LDA predicts that rock-salt CsF (Fm-3m) (at 6 GPa) has a directional harmonic mean hole mass ⟨1/m_h*⟩⁻¹ of 1.311 mₑ.
PBE gives cubic Li2S (+2.4% (111) biaxial strain, out-of-plane dimension fixed) a directional harmonic mean hole mass ⟨1/m_h*⟩⁻¹ of 0.749 mₑ.
PBEsol gives beta-cristobalite-type GeO2 (I-42d) (remark: doubtful) a directional harmonic mean hole mass ⟨1/m_h*⟩⁻¹ of 2.814 mₑ.
r2SCAN+rVV10 gives 2H-SnS2 ((0001) plane strained biaxially by -0.75%) a directional harmonic mean hole mass ⟨1/m_h*⟩⁻¹ of 1.581 mₑ, an energy difference ΔE with respect to the unstrained lattice of 1.371 meV per atom and an average in-plane normal stress (+ tensile, − compressive) of -1.277 GPa.